First-principles data

Compound; Symmetry; System; Functional; Mean NN distance [angstrom]; Distance between the top and bottom atomic planes of the slab [angstrom]; Shortest interatomic distance d_min [angstrom]
Mg2Sc2Ag3; R-3m; (0001) surface, 21.3 Å film; DFT (r2SCAN); 2.772; 19.93; 2.691
Cs₃Rb₂AuBi₂; R3̄m; (101̄0) face, 5.5 Å film; DFT (r2SCAN); 3.293; 7.075; 2.711